Simulation summary

Formula  Symmetry  Functional  Bulk modulus B [GPa]
Mg2Co3As  R-3m  PBEsol  142
Nb6RuIr  Pm-3  LDA  242
tetragonal ScPd2Ag  P4/mmm, #123  PET-OMat-S (machine-learned potential)  127
rhombohedral MgHgS2  R3m, #160  PET-OMAD-S (machine-learned potential)  57
rhombohedral Cs2Na2HgP2  R-3m, #166  PBEsol  16
monoclinic TaPt2S5Te  Cm, #8  rVV10  44
monoclinic MgZnSe2  Cm, #8  HSE06  55
tetragonal ZrRh2Ga  I4/mmm, #139  PBEsol  201
Ba2Rh2Si5Ge  Amm2  MACE-MPA-0 (machine-learned potential)  89
TiAgAl5  P4/mmm  PBEsol  98
monoclinic Rb2NaLi3H6  C2, #5  PBEsol  22
trigonal CsRbLiGaH6  P3m1, #156  PBEsol  20